First-principles data

## a-SiO<sub>2</sub> with a surface OH coverage of 4.1 per nm², reaction Ru(tmm)(CO)3 → Ru(tmm)(CO)2* + CO (Ru(tmm)(CO)3 = tricarbonyl(trimethylenemethane)ruthenium) at a full inhibitor layer of (dimethylamino)dimethyl(octyl)silane (bound by SiMe2(nOct)(NMe2) + H* → SiC10H23* + C2H7N; 2.8 per nm²), less one molecule per cell,, 1.45 nm² supercell
r²SCAN+rVV10 results
remark: an unconfirmed saddle; one patch of a glass that a learned potential made; the reference layer relaxed to a lower form; the slab has a lower form
Bader net atomic charge of the reacting O at the saddle point: -1.49 e
Bader net atomic charge of the reacting Ru at the saddle point: 0.89 e
Bader net atomic charge of the reacting C at the saddle point: 1.16 e

## a-HfO<sub>2</sub> with a surface OH coverage of 6.7 per nm², reaction O-H* + HfCl4 → O-HfCl3* + HCl at a full inhibitor layer of pinacolborane (bound by HBpin + H* → BC6H12O2* + H2; 3.3 per nm²), less one molecule per cell,, 1.19 nm² supercell
r²SCAN+rVV10 results
remark: one patch of a glass that a learned potential made
Bader net atomic charge of the reacting O at the saddle point: -1.24 e
Bader net atomic charge of the reacting H at the saddle point: 0.40 e
Bader net atomic charge of the reacting Hf at the saddle point: 2.56 e
Bader net atomic charge of the reacting Cl at the saddle point: -0.38 e

## a-Al<sub>2</sub>O<sub>3</sub> with a surface OH coverage of 7.2 per nm², reaction GaCl3 → GaCl2* + Cl* at a full inhibitor layer of aniline (bound by aniline + OH* → C6H6N* + H2O; 4.5 per nm²), less one molecule per cell,, 1.11 nm² supercell
r²SCAN+rVV10 results
remark: one patch of a glass that a learned potential made; the slab has a lower form
Bader net atomic charge of the reacting O at the saddle point: -1.50 e
Bader net atomic charge of the reacting Al at the saddle point: 2.59 e
Bader net atomic charge of the reacting Ga at the saddle point: 1.73 e
Bader net atomic charge of the reacting Cl at the saddle point: -0.71 e